DFT results

Calculations on the (010) surface of MgPt2Si2 [C2/m] (6.8 Å film) with r²SCAN yield a surface energy of 2.03 J/m^2.